First-principles data

[r²SCAN] ZnS (F-43m), O on S's site at the Zn core of the 30° Shockley partial, Burgers vector 1/6⟨112⟩, line along ⟨110⟩, glide plane (111), core structure: glide set, unreconstructed, one defect per 15.2 Å of line (remark: this method missed its lab check in Si): defect–dislocation binding energy for q = 0, positive for attraction = 0.32 eV
[HSE06 on r2SCAN geometries] GaN (P63mc), interstitial N at the perfect basal screw dislocation, Burgers vector 1/3⟨11-20⟩, line along ⟨11-20⟩, core structure: shuffle set, in the middle of a six-membered ring, one defect per 12.7 Å of line (remark: the same calculation in r2SCAN missed its lab check in Si): binding energy to the dislocation (positive = attractive) for a mid-gap Fermi level, charge state 0 at the core and +1 in the bulk = 2.56 eV, defect–dislocation binding energy for q = +1, positive for attraction = 2.11 eV, defect–dislocation binding energy for q = 0, positive for attraction = 2.95 eV, defect–dislocation binding energy for q = -1, positive for attraction = 3.74 eV
[r²SCAN] elemental silicon (No. 227), O substituting for Si at the interstitial-type Frank partial, Burgers vector 1/3⟨111⟩, line along ⟨110⟩, fault plane (111), core structure: 5/7 ring, with every atom fourfold, one defect per 15.4 Å of line (remark: this method missed its lab check): defect–dislocation interaction energy, attraction counted as positive, Fermi energy 0.16 eV above the valence band edge = 2.14 eV, defect–dislocation interaction energy, attraction counted as positive, Fermi energy 0.42 eV above the valence band edge = 2.14 eV
[r2SCAN on PBEsol geometries] tantalum metal (No. 229), Ni substituting for Ta at a ⟨100⟩ edge dislocation, ⟨100⟩(011) slip system, dislocation line along ⟨011⟩, one defect every 9.3 Å along the dislocation (remark: this method missed its lab check): binding energy to the dislocation (positive = attractive) = 1.84 eV
[dielectric-dependent r2SCAN hybrid on r2SCAN geometries] gallium(III) arsenide (No. 216), substitutional Mg on the Ga site at the As core of the vacancy Frank partial, 1/3⟨111⟩ partial dislocation, line along ⟨110⟩, fault in the (111) plane, core configuration of lowest energy found, periodic images of the defect 16.0 Å apart along the line (remark: the same calculation in r2SCAN missed its lab check in Si; includes the potential of a charged line, which depends on the cell): defect–dislocation binding energy for q = -1, positive for attraction = 0.91 eV
[HSE06 on r2SCAN geometries] gallium(III) phosphide (No. 216), Ni interstitial at the Ga-core 90° Shockley partial dislocation, Burgers vector 1/6⟨112⟩, line along ⟨110⟩, glide plane (111), core structure: glide set, with the double-period reconstruction, one defect per 15.4 Å of line (remark: the same calculation in r2SCAN missed its lab check in Si; includes the potential of a charged line, which depends on the cell): defect–dislocation interaction energy, attraction counted as positive, Fermi energy 0.75 eV above the valence band edge = 1.34 eV, defect–dislocation interaction energy, attraction counted as positive, Fermi energy 1.72 eV above the valence band edge = 0.53 eV
[HSE06 on r2SCAN geometries] aluminium arsenide (No. 216), B_Al at the Al core of the 90° Shockley partial dislocation, Burgers vector 1/6⟨112⟩, line along ⟨110⟩, glide plane (111), core structure: glide set, with the double-period reconstruction, one defect per 16.1 Å of line (remark: the same calculation in r2SCAN missed its lab check in Si): defect–dislocation interaction energy, attraction counted as positive, Fermi energy 0.94 eV above the valence band edge = 0.71 eV, defect–dislocation interaction energy, attraction counted as positive, Fermi energy 1.68 eV above the valence band edge = 0.59 eV
[r2SCAN on PBEsol geometries] niobium metal (No. 229), substitutional Cu on the Nb site at the 1/2⟨111⟩ edge dislocation, 1/2⟨111⟩(110) slip system, dislocation line along ⟨112⟩, one defect every 8.0 Å along the dislocation (remark: this method missed its lab check in other metals): binding energy to the dislocation (positive = attractive) = 0.59 eV
[dielectric-dependent r2SCAN hybrid on r2SCAN geometries] carborundum (No. 216), substitutional B on the C site at the Si core of the Lomer edge dislocation, Burgers vector 1/2⟨110⟩, line along ⟨110⟩, glide plane (001), core structure: 5/7 ring, one defect per 12.3 Å of line (remark: the same calculation in r2SCAN missed its lab check in Si; the crystal between the cell's cores is strongly sheared): defect–dislocation binding energy for q = -1, positive for attraction = 1.68 eV
[r²SCAN] boron monoarsenide (No. 216), Au_B at the B core of the 30° Shockley partial dislocation, Burgers vector 1/6⟨112⟩, line along ⟨110⟩, glide plane (111), core structure: glide set, with its core atoms paired along the line, one defect per 13.5 Å of line (remark: this method missed its lab check in Si): defect–dislocation binding energy for q = +1, positive for attraction = 1.98 eV, defect–dislocation binding energy for q = 0, positive for attraction = 1.99 eV
[r²SCAN] germanium (No. 227), substitutional Ni on the Ge site at a perfect screw dislocation, Burgers vector 1/2⟨110⟩, line along ⟨110⟩, core structure: glide set, reconstructed with a double period, one defect per 16.1 Å of line (remark: this method missed its lab check in Si): defect–dislocation binding energy for q = 0, positive for attraction = 1.03 eV